Computed values

| formula | case | theory | remark | result |
|---|---|---|---|---|
| Si36F8O68 model of FSG (SiOF) containing 7 atom % F | one HF molecule | transition-state theory on PBE0-D3(BJ) on r2SCAN+rVV10 geometries | not checked against measurements; the glass is a bond-switching model; may hold only below about 10^4 Pa; uncertain by an order of magnitude or more; a real film may be far more permeable; in some cells the gas only turns or shifts at the saddle | decadic logarithm of the gas permeability coefficient in mol/(m s Pa), low-concentration limit, 25 °C, median of 5 model cells -15.9 |
| SiO2 (amorphous) | one H2O molecule, at one cell's bottleneck, centred 1.96 Å from the nearest atom of the undisturbed glass, closest contact O to Si 2.01 Å | transition-state theory on r2SCAN+rVV10 | this method missed its lab check on average over such films; a learned potential made the glass; what the saddle joins is unconfirmed; the barrier is only a lower bound for its path; uncertain by an order of magnitude or more; a real film may be far more permeable | cell-specific log10 permeability (mol/(m s Pa), dilute gas, T = 200 °C) -18.3; cell-specific log10 permeability (mol/(m s Pa), dilute gas, T = 400 °C) -17.5; cell-specific log10 permeability (mol/(m s Pa), dilute gas, T = 900 °C) -16.6 |
| amorphous SiO2 with one OH group to six Si (modelled as Si36O75H6) | one CO molecule | transition-state theory on r2SCAN+rVV10 | not checked against measurements; the glass is a bond-switching model; uncertain by an order of magnitude or more; a real film may be far more permeable; in some cells one of the path's saddles is unconfirmed, so the barrier may be too low, or what the saddle joins is unconfirmed, or the top is approximate, as no saddle converged | decadic logarithm of the gas permeability coefficient in mol/(m s Pa), low-concentration limit, 25 °C, median of 5 model cells -25.8; decadic logarithm of the gas permeability coefficient in mol/(m s Pa), low-concentration limit, 200 °C, median of 5 model cells -21.7; decadic logarithm of the gas permeability coefficient in mol/(m s Pa), low-concentration limit, 400 °C, median of 5 model cells -19.6 |
| HfSiO4 (amorphous) | one Ne atom | transition-state theory on r2SCAN on r2SCAN+rVV10 geometries | not checked against measurements; a learned potential made the glass; uncertain by an order of magnitude or more; a real film may be far more permeable; in some cells the top is approximate, as no saddle converged | decadic logarithm of the gas permeability coefficient in mol/(m s Pa), low-concentration limit, 25 °C, median of 5 model cells -29.5; decadic logarithm of the gas permeability coefficient in mol/(m s Pa), low-concentration limit, 200 °C, median of 5 model cells -23.7; decadic logarithm of the gas permeability coefficient in mol/(m s Pa), low-concentration limit, 400 °C, median of 5 model cells -20.8; decadic logarithm of the gas permeability coefficient in mol/(m s Pa), low-concentration limit, 900 °C, median of 5 model cells -17.8 |
| H-containing amorphous SiOCN (11 at.% H, simulated as Si40O40N18C10H14) | one CH4 molecule, at one cell's bottleneck, in a ring of 9 Si, 2 C, 4 N and 3 O atoms, centred 1.66 Å from the nearest atom of the undisturbed glass, closest contact H to H 1.79 Å | transition-state theory on r2SCAN+rVV10 | not checked against measurements; the glass is a bond-switching model; may hold only below about 10^5 Pa; uncertain by an order of magnitude or more; a real film may be far more permeable | cell-specific log10 permeability (mol/(m s Pa), dilute gas, T = 25 °C) -42.7 |
| porous OSG (SiCOH) with CH3/Si = 2/3 (Si27C18O45H54 cell) | one Ar atom | transition-state theory on rev-vdW-DF2 on r2SCAN+rVV10 geometries | not checked against measurements; the glass is a bond-switching model; may be far too high, as there is hardly a barrier; uncertain by an order of magnitude or more; a real film may be far more permeable; in some cells the top is approximate, as no saddle converged | decadic logarithm of the gas permeability coefficient in mol/(m s Pa), low-concentration limit, 25 °C, median of 5 model cells -11.3; decadic logarithm of the gas permeability coefficient in mol/(m s Pa), low-concentration limit, 200 °C, median of 5 model cells -11.8; decadic logarithm of the gas permeability coefficient in mol/(m s Pa), low-concentration limit, 400 °C, median of 5 model cells -12.0 |
| amorphous carbon-doped silicon oxide (SiCOH) with a methyl/Si molar ratio of one third (represented by Si30C10O55H30) | one CH4 molecule, at one cell's bottleneck, centred 1.69 Å from the nearest atom of the undisturbed glass, closest contact H to H 1.99 Å | transition-state theory on r2SCAN+rVV10 | not checked against measurements; the glass is a bond-switching model; a lower path may be missing; uncertain by an order of magnitude or more; a real film may be far more permeable | cell-specific log10 permeability (mol/(m s Pa), dilute gas, T = 25 °C) -24.7; cell-specific log10 permeability (mol/(m s Pa), dilute gas, T = 200 °C) -20.9; cell-specific log10 permeability (mol/(m s Pa), dilute gas, T = 400 °C) -18.9 |
| amorphous SiOC (9 at.% C, no H, modeled as Si42C10O64) | one NH3 molecule | transition-state theory on r2SCAN on r2SCAN+rVV10 geometries | not checked against measurements; the glass is a bond-switching model; for the intact gas, which may also react with the glass; uncertain by an order of magnitude or more; a real film may be far more permeable; in some cells a lower path may be missing | decadic logarithm of the gas permeability coefficient in mol/(m s Pa), low-concentration limit, 200 °C, median of 5 model cells -21.3; decadic logarithm of the gas permeability coefficient in mol/(m s Pa), low-concentration limit, 400 °C, median of 5 model cells -19.4; decadic logarithm of the gas permeability coefficient in mol/(m s Pa), low-concentration limit, 900 °C, median of 5 model cells -17.3 |
| amorphous Si2N2O | one H2O molecule, at one cell's bottleneck, in a ring of 7 Si, 5 N and 2 O atoms, centred 1.79 Å from the nearest atom of the undisturbed glass, closest contact H to O 1.42 Å | transition-state theory on r2SCAN+rVV10 | not checked against measurements; a learned potential made the glass; may hold only below about 10^2 Pa; for the intact gas, which may also react with the glass; uncertain by an order of magnitude or more; a real film may be far more permeable | cell-specific log10 permeability (mol/(m s Pa), dilute gas, T = 25 °C) -63.4 |
| amorphous phosphosilicate with a 1:8 phosphorus-to-silicon atom ratio (represented by Si32P4O74) | one HCl molecule, at one cell's bottleneck, in a ring of 9 Si, 1 P and 10 O atoms, centred 2.23 Å from the nearest atom of the undisturbed glass, closest contact H to O 2.14 Å | transition-state theory on r2SCAN+rVV10 | not checked against measurements; the glass is a bond-switching model; may hold only below about 10^5 Pa; for the intact gas, which may also react with the glass; uncertain by an order of magnitude or more; a real film may be far more permeable | cell-specific log10 permeability (mol/(m s Pa), dilute gas, T = 25 °C) -32.8 |
| H-containing amorphous SiBCN (8 at.% H, simulated as Si28B24N54C8H10) | one triplet O2 molecule | transition-state theory on r2SCAN on r2SCAN+rVV10 geometries | not checked against measurements; the glass is a bond-switching model; the search can miss sites where the gas takes an electron or reacts; for the intact gas, which may also react with the glass; may be too low, as a cell with no path isn't counted; uncertain by an order of magnitude or more; a real film may be far more permeable; in some cells another electronic state may be lower, or the gas reacts beyond the saddle, or counted from a lower form of the glass, or the gas is partly an ion, which semilocal DFT favours, or some of the gas's spin passes to the glass | decadic logarithm of the gas permeability coefficient in mol/(m s Pa), low-concentration limit, 200 °C, median of 4 model cells -29.9; decadic logarithm of the gas permeability coefficient in mol/(m s Pa), low-concentration limit, 400 °C, median of 4 model cells -25.6 |
| BPSG with an atomic ratio B:P:Si = 3:2:14 (modeled as Si28B6P4O75) | one Cl2 molecule, at one cell's bottleneck, in a ring of 6 Si, 1 B, 1 P and 8 O atoms, centred 1.83 Å from the nearest atom of the undisturbed glass, closest contact Cl to O 2.69 Å | transition-state theory on r2SCAN+rVV10 | not checked against measurements; the glass is a bond-switching model; a lower path may be missing; uncertain by an order of magnitude or more; a real film may be far more permeable | cell-specific log10 permeability (mol/(m s Pa), dilute gas, T = 200 °C) -31.8; cell-specific log10 permeability (mol/(m s Pa), dilute gas, T = 400 °C) -27.1; cell-specific log10 permeability (mol/(m s Pa), dilute gas, T = 900 °C) -22.2 |
| organosilicate glass (SiCOH) with CH2 as a quarter of its bridges (modelled as Si32C16O48H32) | one Ar atom | transition-state theory on PBE0-D3(BJ) on r2SCAN+rVV10 geometries | not checked against measurements; the glass is a bond-switching model; uncertain by an order of magnitude or more; a real film may be far more permeable | decadic logarithm of the gas permeability coefficient in mol/(m s Pa), low-concentration limit, 200 °C, median of 5 model cells -21.2; decadic logarithm of the gas permeability coefficient in mol/(m s Pa), low-concentration limit, 400 °C, median of 5 model cells -18.9 |
| hydrogenated amorphous carbon (a-C:H) with 36% H (modelled as C96H54) | one Kr atom, at one cell's bottleneck, in a ring of 17 C atoms, centred 1.51 Å from the nearest atom of the undisturbed glass, closest contact Kr to H 2.21 Å | transition-state theory on r2SCAN+rVV10 | not checked against measurements; the glass is a bond-switching model; uncertain by an order of magnitude or more; a real film may be far more permeable | cell-specific log10 permeability (mol/(m s Pa), dilute gas, T = 25 °C) -68.4; cell-specific log10 permeability (mol/(m s Pa), dilute gas, T = 200 °C) -48.5; cell-specific log10 permeability (mol/(m s Pa), dilute gas, T = 400 °C) -38.4 |
| a-Si:H with 10 at.% H (H12Si108 model) | one Ar atom, at one cell's bottleneck, in a ring of 12 Si atoms, centred 1.52 Å from the nearest atom of the undisturbed glass, closest contact Ar to H 2.39 Å | transition-state theory on r2SCAN+rVV10 | not checked against measurements; a learned potential made the glass; bonds of the glass change; uncertain by an order of magnitude or more; a real film may be far more permeable | cell-specific log10 permeability (mol/(m s Pa), dilute gas, T = 25 °C) -90.2; cell-specific log10 permeability (mol/(m s Pa), dilute gas, T = 200 °C) -62.1; cell-specific log10 permeability (mol/(m s Pa), dilute gas, T = 400 °C) -47.8 |
| Si4O5N2 (amorphous) | one Ne atom | transition-state theory on PBE0-D3(BJ) on r2SCAN+rVV10 geometries | not checked against measurements; a learned potential made the glass; uncertain by an order of magnitude or more; a real film may be far more permeable; in some cells the top is approximate, as no saddle converged, or the barrier is only a lower bound for its path | decadic logarithm of the gas permeability coefficient in mol/(m s Pa), low-concentration limit, 25 °C, median of 5 model cells -27.8; decadic logarithm of the gas permeability coefficient in mol/(m s Pa), low-concentration limit, 200 °C, median of 5 model cells -22.5; decadic logarithm of the gas permeability coefficient in mol/(m s Pa), low-concentration limit, 400 °C, median of 5 model cells -19.8; decadic logarithm of the gas permeability coefficient in mol/(m s Pa), low-concentration limit, 900 °C, median of 5 model cells -17.1 |